First-principles data

Zr3In (space group Pm-3n)
functional: r2SCAN meta-GGA
N(E) within ~0.2 eV of E_F: 1.072 states/eV per atom
G_Hill: 53.77 GPa
modulus of elasticity (Hill average): 137.1 GPa
elastic stiffness constant C11: 192.6 GPa
elastic stiffness constant C12: 55.69 GPa
elastic stiffness constant C44: 45.73 GPa

RbGeSbI6 (space group P312)
functional: DFT (PBEsol)
lowest zone-center optical phonon frequency (negative if imaginary): 13.76 1/cm
direction-averaged optical dielectric constant: 5.106
direction-averaged n(0): 2.260

ScSnTe (space group P4/nmm)
functional: DFT (PBEsol)
cell parameter a: 4.052 Å
cell length c: 8.843 Å
density ρ: 6.663 g cm⁻³
⟨d_NN⟩: 2.952 Å
min. Te–1NN distance: 2.995 Å
longest Te–neighbour distance in the first coordination sphere: 3.069 Å

IrNi2InB (space group P4/mmm)
functional: HSE06 hybrid DFT
lowest zone-center optical phonon frequency (negative if imaginary): 91.64 1/cm